Computed values

LDA run on YRh2Zn3 (P6/mmm) finished: DOS near EF (about ±0.2 eV) = 0.577 states/eV per atom
HSE06 run on ZrW2Mo2C5 (P3m1), constrained to the TaW2Mo2C5 lattice finished: DOS near EF (about ±0.2 eV) = 0.279 states/eV per atom
HSE06 run on Ba2InAuAs2 (P-6m2) finished: DOS near EF (about ±0.2 eV) = 0.414 states/eV per atom
r2SCAN+SOC run on V2GaC (R3m) finished: DOS near EF (about ±0.2 eV) = 0.526 states/eV per atom, mean Fermi velocity ⟨vF⟩ = 3.251 10⁵ m/s
r²SCAN run on 1T-tantalum disulphide finished: DOS near EF (about ±0.2 eV) = 0.543 states/eV per atom, mean Fermi velocity ⟨vF⟩ = 4.930 10⁵ m/s
TM run on FeNi2Cu (P4/mmm) finished: DOS near EF (about ±0.2 eV) = 0.678 states/eV per atom, mean Fermi velocity ⟨vF⟩ = 4.177 10⁵ m/s, spin polarization near the Fermi level = -49.93 %, highest spin magnetic moment among all atomic sites = 2.647 μ_B
PBEsol run on Mo4C2SiGe (P-6m2) finished: DOS near EF (about ±0.2 eV) = 0.559 states/eV per atom, isotropic shear modulus μ (Hill approximation) = 91.69 GPa, Young's modulus (Voigt–Reuss–Hill average) = 243.4 GPa, C11 = 328.9 GPa, C12 = 155.8 GPa, C13 = 201.3 GPa
PBEsol run on BaFeCoP2 (I-4m2) finished: DOS near EF (about ±0.2 eV) = 0.445 states/eV per atom, isotropic shear modulus μ (Hill approximation) = 68.04 GPa, Young's modulus (Voigt–Reuss–Hill average) = 167.0 GPa, C11 = 217.3 GPa, C12 = 63.77 GPa, C13 = 60.33 GPa
rVV10 run on W2CSe2 (R-3m) finished: DOS near EF (about ±0.2 eV) = 0.401 states/eV per atom, C11 = 125.0 GPa, C12 = 126.8 GPa, C13 = 27.31 GPa, C33 = 62.20 GPa, C44 = 8.28 GPa
LDA run on As2GaN3 (P3m1) (remark: doubtful: it relaxed to a cell whose proportions differ from the given one's by over 8%) finished: DOS near EF (about ±0.2 eV) = 0.096 states/eV per atom
PBEsol+D3(BJ) run on SiSn (Cm) finished: DOS near EF (about ±0.2 eV) = 0.080 states/eV per atom
PBEsol+SOC run on HfMnRuRh (F-43m) finished: DOS near EF (about ±0.2 eV) = 0.726 states/eV per atom, highest spin magnetic moment among all atomic sites = 3.579 μ_B, magnitude of the largest atomic orbital magnetic moment = 0.031 μ_B
r²SCAN run on CdCuSb2 (Amm2) finished: DOS near EF (about ±0.2 eV) = 0.314 states/eV per atom, mean Fermi velocity ⟨vF⟩ = 10.51 10⁵ m/s, Drude ħω_p (rms average over x, y and z) = 6.516 eV, directionally averaged resistivity–mean free path product = 13.79 10⁻¹⁶ Ω m²
PBEsol run on Rh4Fe (I4/m) (remark: not the ground state) finished: DOS near EF (about ±0.2 eV) = 1.250 states/eV per atom, spin polarization near the Fermi level = 3.61 %, isotropic shear modulus μ (Hill approximation) = 139.4 GPa, Young's modulus (Voigt–Reuss–Hill average) = 354.1 GPa, C11 = 419.6 GPa, C12 = 160.9 GPa
PBEsol+U run on Gd2Ni2GeSi (P-6m2) finished: DOS near EF (about ±0.2 eV) = 0.973 states/eV per atom, spin polarization near the Fermi level = -14.66 %, highest spin magnetic moment among all atomic sites = 7.088 μ_B
HSE06 run on YSc2N (R-3m) finished: DOS near EF (about ±0.2 eV) = 0.855 states/eV per atom, mean Fermi velocity ⟨vF⟩ = 2.072 10⁵ m/s, isotropic shear modulus μ (Hill approximation) = 28.97 GPa, Young's modulus (Voigt–Reuss–Hill average) = 76.83 GPa, C11 = 148.3 GPa, C12 = 64.34 GPa